HfZr2STe5 (Cm) (-1% biaxial strain in the (001) plane) was studied in vdW-DF3-opt1, where its electronic DOS in a window of about ±0.2 eV centered on the Fermi energy equals 0.239 states/eV per atom.
Within HSE12s, KZrS2 (R-3m) is found to have an electronic DOS in a window of about ±0.2 eV centered on the Fermi energy of 0.354 states/eV per atom and an avg. Fermi velocity vF of 5.800 10⁵ m/s.
Within LDA, Cd6InSb (I4/mmm) (remark: doubtful) is found to have an electronic DOS in a window of about ±0.2 eV centered on the Fermi energy of 0.452 states/eV per atom.
Ti2V2Si2C (Cm) (at 3 GPa) was studied in r2SCAN, where its electronic DOS in a window of about ±0.2 eV centered on the Fermi energy equals 0.600 states/eV per atom.
CoPt5 (C2/m) (at 16 GPa) was studied in PBEsol, where its electronic DOS in a window of about ±0.2 eV centered on the Fermi energy equals 1.282 states/eV per atom, its electron spin polarization in an energy window around EF equals -17.91 %, its Voigt–Reuss–Hill shear modulus equals 113.5 GPa, its modulus of elasticity (Hill average) equals 307.5 GPa, its largest single-site spin moment (m_max) equals 1.947 μ_B and its Poisson's ratio νH in the Hill approximation equals 0.355.
Within MS1, Pd4NiCuGa2 (P4/mmm) is found to have an electronic DOS in a window of about ±0.2 eV centered on the Fermi energy of 0.459 states/eV per atom.
Within PBEsol, A15 V3Ni (+1.2% biaxial strain in the (001) plane) is found to have an electronic DOS in a window of about ±0.2 eV centered on the Fermi energy of 1.527 states/eV per atom, a strain energy per atom of 4.708 meV atom⁻¹ and a half-trace of the in-plane stress tensor (compression negative) of 5.110 GPa.
U2N2Se (P-3m1) was studied in AM05, where its electronic DOS in a window of about ±0.2 eV centered on the Fermi energy equals 1.842 states/eV per atom, its electron spin polarization in an energy window around EF equals 48.84 % and its largest single-site spin moment (m_max) equals 1.228 μ_B. Measurements on it find an ordered moment of 2.2 μB (for U, 4.2 K).
Ni2In-type MnFeGe (P6_3/mmc) (+2% uniaxial strain along [1-100]) was studied in r2SCAN, where its electronic DOS in a window of about ±0.2 eV centered on the Fermi energy equals 0.389 states/eV per atom, its electron spin polarization in an energy window around EF equals 5.12 %, its largest single-site spin moment (m_max) equals 3.449 μ_B, its strain energy per atom equals -47.59 meV atom⁻¹ and its uniaxial stress σ (positive in tension) equals 1.431 GPa.
MgSc2SnO (P4/mmm) was studied in LDA, where its electronic DOS in a window of about ±0.2 eV centered on the Fermi energy equals 0.655 states/eV per atom.
RbKHgSb (P-3m1) was studied in PBEsol, where its electronic DOS in a window of about ±0.2 eV centered on the Fermi energy equals 0.632 states/eV per atom and its ΔE relative to P-6m2 equals -3.64 meV atom⁻¹.
Within r2SCAN+rVV10, Pt2NiAg3 (C2/m) is found to have an electronic DOS in a window of about ±0.2 eV centered on the Fermi energy of 0.556 states/eV per atom.